According to DFT-r2SCAN, O substituting for N (site 2 of 4) in Si2GeN4 (space group P21/m) (1 in 16) has a net spin moment of the cell of 1 μB and a largest spin moment on one atom of 0.344 μB.

At the DFT-PBEsol level, ordered In0.75Ga0.25P0.5Sb0.5 (space group Fmm2) (remark: doubtful) shows an elastic Debye temperature of 245.9 K.

At the DFT-r2SCAN level, the point defect Sb_V in HfVO4 (space group Pmn21) (1 in 4) shows a calculated widest gap near the Fermi level of 0.435 eV and a calculated gap between filled and empty levels of 0.064 eV.

At the PET-OMat-S (machine-learned potential) level, ZrCuSiAs (space group P4/nmm) shows a volume of 16.3 Å³ per atom.

At the rev-vdW-DF2 level, a sheet of tetragonal FeTe (space group P4/nmm) (1 layer) shows a spin polarisation near the Fermi level of -3.95 % and a largest spin moment on one atom of 1.843 μB.

According to MS2, the (001) face of scheelite-type RbTcO4 (13.1 Å film) has an ionization potential of 7.65 eV.

According to DFT-r2SCAN, the point defect S_i^0 in ordered Al2Ge0.5Si0.5S5 (space group Pmn21) (32-atom cell) has a calculated widest gap near the Fermi level of 1.518 eV and a calculated gap between filled and empty levels of 1.518 eV.

According to DFT-PBE, the point defect Sb_Si in TiSiC2 (space group R3m) (under -1% of biaxial strain in the (0001) plane (on the ordered crystal's own axes), 1 in 16) has a calculated widest gap near the Fermi level of 1.230 eV and a calculated gap between filled and empty levels of 0.000 eV.

According to TPSS, the point defect V_Hf^0 in α-HfNBr (24-atom cell, from the pure elements) (remark: doubtful: it includes the strain energy of another functional's geometry) has a defect formation energy of 12.21 eV.

According to MS2, the (010) face of TaWGeSi3 (space group Amm2) (9.2 Å film) has a density of states within about 0.2 eV of the Fermi level of 0.523 states/eV per atom.

According to DFT (LDA), the (110) face of fluorite-type Al2Cu (10.1 Å film) has a density of states within about 0.2 eV of the Fermi level of 0.337 states/eV per atom.

At the DFT-PBE level, the (100) face of ordered Na0.5Li0.5C (space group Imm2) (4.1 Å film) shows a calculated smallest direct gap of 3.911 eV.

At the DFT-PBEsol level, TaWGe2Si2 (space group Cm) shows a volume of 14.6 Å³ per atom.

According to optB86b-vdW, HfSi2N4 (space group Pm) has a calculated band gap of 2.44 eV.

According to optB88-vdW, the point defect Pt_Se^0 (next to 3 Hf) in HfPtSe4 (space group P-3m1) (24-atom cell, from the pure elements) (remark: doubtful: it includes the strain energy of another functional's geometry) has a defect formation energy of 1.37 eV.

According to r²SCAN+rVV10, a two-dimensional crystal of SiH (space group P-3m1) (1 layer) has an electron affinity of 2.84 eV.

At the DFT-PBE level, a (100)-cut slab of CdAl2 (about 7 Å thick ({110} on the underlying cubic axes), with Zn for the outermost Cd) shows a work function of 4.18 eV.

According to optB88-vdW, TiGe3O8 (space group P3m1) (remark: doubtful: it includes the strain energy of another functional's geometry) has an energy of mixing from TiO2 and GeO2 in the P63/mmc structure of -26.30 meV/atom.

At the DFT-PBEsol level, the point defect P_Si (next to 4 Si) in ordered Si0.5Sn0.5 (space group P3m1) (1 in 12) shows a density of states within about 0.4 eV of the Fermi level of 0.216 states/eV per atom.

At the DFT-PBEsol level, the (0001) face of hexagonal-diamond Ge (13.4 Å film, hydrogen-capped) shows a surface energy relative to the bulk and H2 molecules of 0.303 J/m².

At the optB88-vdW level, the point defect V_Cu^0 in AgCuAl (space group P3m1) (27-atom cell, from the pure elements) shows a defect formation energy of 0.74 eV.

At the rev-vdW-DF2 level, a two-dimensional crystal of ordered Sn0.5Ge0.5Se (space group Pmc21) (3 layers) (remark: doubtful) shows an ionization potential of 4.95 eV.

According to PBE+D3, GaAl4As5 (space group Imm2) has an energy of formation of -0.47 eV per atom.

At the rev-vdW-DF2 level, SnZnSSe (space group R3m) (remark: doubtful) shows a mean electron mass of 0.39 electron masses.